| crystal | symmetry | system | functional | remark | result |
|---|---|---|---|---|---|
| amorphous WO3 with 4.1 OH per nm² (a model of tungsten's native oxide) | - | reaction Hf(NMe2)4 → Hf(NMe2)3* + NMe2* (Hf(NMe2)4 = tetrakis(dimethylamido)hafnium), 1.46 nm² cell | rev-vdW-DF2//r²SCAN+rVV10 | not checked against measurements; one patch of a glass that a learned potential made | final-state energy with products adsorbed, relative to reactants at infinite separation -1.84 eV |
| the gas-phase dissociative ionization e⁻ + HfCl2(OiPr) → HfCl2 + OiPr⁺ (rearranged) + 2 e⁻ | - | - | ωB97M-V//ωB97X-D3(BJ) | not checked against measurements | 0 K thermochemical limit for the reaction 10.75 eV |
| TaC | Fm-3m | Ag migration by the vacancy mechanism, on C's site, paired with a vacancy of C | RPBE on r²SCAN geometries | not checked against measurements; activation energies built on it missed their lab check | activation energy for migration in three dimensions 3.09 eV; E_saddle,max (solute hops) − E_min (solute–vacancy pair) 2.92 eV |
| wz-AlN with a cation-site Y concentration of 16.7% | - | (0001) thin film, in-plane biaxial strain -2%, one Al40Y8N48 quasirandom supercell, homogeneous ferroelectric switching along the path through the planar h-BN-like configuration | r²SCAN+rVV10 | this method missed its lab check; real films switch at far lower fields | Ec,int from the path's maximum slope, forward direction 43.8 MV/cm; backward intrinsic coercive field (maximum-slope estimate from the switching path) 43.0 MV/cm |
| hydrogenated amorphous silicon, with 10% H (modelled as H12Si108) | - | reaction Si-H + HF → Si-F + H2 of one molecule with one Si-H bond, at one 1.49 Å bond picked for a low transition state, with the attacked Si bonded to H at 1.49, H at 1.49, Si at 2.30 and Si at 2.30 Å, and the leaving H to Si at 1.49 Å, the 2nd of 2 such | r²SCAN on r²SCAN+rVV10 geometries | the same calculation in r2SCAN+rVV10 missed its lab check on reaction energies; a learned potential made the glass; some cells of the glass have a lower form | energy change on reaction (starting from the free gas and the empty glass, by-product lost to the gas phase, negative if energetically favoured) -0.98 eV |
| H–Si(110) (every top-layer Si singly H-terminated) | - | reaction Si-H* + AsH3 → Si-AsH2* + H2, surface cell area 1.25 nm² | rev-vdW-DF2//r²SCAN+rVV10 | r2SCAN+rVV10 missed its lab check on barriers | reaction barrier from the adsorbed state 1.93 eV; apparent barrier (transition state vs. separated reactants) 1.77 eV |
| isolated slab with 4 metal-atom layers built from bulk ferroelectric Pca21 Hf0.5Zr0.5O2 in the (010) orientation | - | polar axis c, Hf and Zr in alternate planes, in-plane lattice relaxed, with areas as cut, bare | one-shot HSE06 on r²SCAN+rVV10 orbitals and geometries | not checked against measurements; the k-mesh can miss a band edge | ionisation potential averaged over the two faces 8.23 eV; electron affinity E_vac − EC (avg. of both sides) 2.95 eV; calculated bandgap (counting any surface states) 5.28 eV |
| orthorhombic ZrGa2 | No. 65 | crystal structure from r2SCAN, cell edges a, c, b in order of increasing length | r2SCAN meta-GGA | - | average Fermi velocity 6.60 ×10⁵ m/s |